Simulation summary

Task: estimate the DFT-HSE06 result for a (10-10) slab of Sc3CuZn3Si2 in P-62m, no. 189 (slab thickness = 11.1 Å) (remark: doubtful: it includes the strain energy of another functional's geometry).
Answer: γ_surf 1.75 J m-2

Task: estimate the DFT-PBEsol result for a (110) slab of Sr3CaZn2 in P4mm, no. 99 (slab thickness = 5.4 Å).
Answer: γ_surf 0.51 J m-2

Q: What does HSE12s give for FePt2Ni in C2/m, no. 12 (remark: doubtful: the cell isn't fully relaxed)?
A: The atomic volume is 14.4 Å³/atom.

Task: estimate the DFT-HSE06 result for a (11-20) slab of Ba2PtSi in R3m, no. 160 (slab thickness = 8.6 Å).
Answer: DOS near EF (about ±0.2 eV) 0.798 states/eV per atom

Task: estimate the DFT-PBEsol result for a (100) slab of MgCo2B2 in I4/mmm, no. 139 (slab thickness = 6.9 Å).
Answer: γ_surf 2.79 J m-2

Task: estimate the DFT-r2SCAN result for Ga5AlN2As4 in Cm, no. 8.
Answer: lattice constant a 15.98 Å, unit-cell edge length b 3.746 Å, c-axis lattice parameter 7.579 Å, density 5.296 g/cm^3, ⟨dNN⟩ 2.164 Å and angle between the a and c axes of the conventional cell 103.5 degrees

Task: estimate the v2-sregTM result for a (110) slab of Rh2Pt in I4/mmm, no. 139 (slab thickness = 9.5 Å).
Answer: electron work function 5.33 eV

Q: What does r2SCAN+SOC give for a neutral B interstitial in Ti2PtSi2 in P4/mbm (30-atom cell, from the pure elements)?
A: The defect formation enthalpy ΔHf is 1.03 eV.

Task: estimate the DFT (LDA) result for Y2PtGa8 in P4/mmm, no. 123.
Answer: DOS near EF (about ±0.4 eV) 0.342 states/eV per atom

Task: estimate the DFT-PBEsol result for Sc3Cu3SiGe2 in P-62m, no. 189.
Answer: K0 120 GPa

Q: What does r2SCAN+SOC give for a (100) slab of YPd2Sn2 in P4/nmm, no. 129 (slab thickness = 8.8 Å) (remark: doubtful: it includes the strain energy of another functional's geometry)?
A: The γ_surf is 0.91 J m-2.

Task: estimate the DFT-HSE06 result for a Cr atom occupying a Si lattice site (Cr_Si) in andalusite (Al2SiO5) (1 of 4 replaced).
Answer: computed width of the largest electronic gap close to EF 4.338 eV, computed electronic gap between occupied and empty levels 4.338 eV, total spin magnetic moment of the cell 2 μB and maximum site-projected spin moment 1.670 μB
Experimentally, undoped Al2SiO5 (andalusite, Pnnm) has a band gap of 9.2 eV (300 K, normal-incidence specular reflectance).

Q: What does DFT-HSE06 give for the (101) surface of Ta2Mo3 in P4/mmm (12.5 Å film)?
A: The electron work function is 3.60 eV.

Task: estimate the DFT-PBEsol result for NiAu2Zn3 in P4/mmm, no. 123.
Answer: K0 150 GPa

Task: estimate the DFT (LDA) result for a (11-20) slab of SnGe4Se2Te3 in R3m, no. 160 (slab thickness = 8.3 Å).
Answer: electron affinity χ 4.34 eV

Q: What does DFT-HSE06 give for the neutral Ni vacancy (V_Ni) (site 3 of 5) in Mn3FeNi12 in Cmmm, no. 65 (32-atom supercell, referenced to the pure elements) (remark: doubtful: it includes the strain energy of another functional's geometry)?
A: The defect formation enthalpy ΔHf is 2.15 eV.